First-principles data

1. m-HfO2, F(i)–Ti(Hf) complex, most favourable atomic arrangement for each defect charge: r2SCAN (remark: the supercell may bias an open shell's anisotropy; not checked against measurements) gradient of formation energy against tensile biaxial strain, (001) plane, charge -2, p-type limit (EF at VBM) 4 meV/%, dE_f/dε (uniaxial stress ∥ [100], tensile ε > 0, q = -2, EF = E_VBM) -39 meV/%